compound  symmetry  experiment  theory  result
orthorhombic Bi2Se3  Pnma  Bi2Se3 (tetradymite, R-3m): band gap = 0.27 eV (298 K)  r2SCAN0  theoretical band gap 2.36 eV
Cu₂Sb₂O₂SSe  P4mm  -  MACE-MPA-0+D3(BJ) (machine-learned potential)  bulk modulus 94 GPa